Crystal  Space group  Theory  Remark  Result
Ti6Ga2O  Fm-3m  DFT-r2SCAN  -  ΔH_f -0.95 eV per atom
RuBe16Sn8Ge7As32  P-4, tetragonal  DFT-r2SCAN  -  B_0 72 GPa
Ag2HgSiTeS3  Cm, monoclinic  HSE06+D3  -  theoretical band gap 1.21 eV
alpha-BiFeO3(11-20) surface  -  HSE06, as a correction to r²SCAN+rVV10  a learned potential puts a cut that couldn't be used 0.31 J/m² lower  ionization potential from the HSE06 hybrid functional 7.25 eV; EA (HSE06, most stable surface) 3.84 eV